## LiGaGeSe4 (space group I-4), wavelength: 2090
crystal optics for second-harmonic generation (r2SCAN+rVV10's bands, shifted to HSE06's gap) results
walk-off of the best phase-matched direction at 2090 nm: 2.5 degrees
birefringence at 2090 nm: 0.113
shortest phase-matched harmonic: 627 nm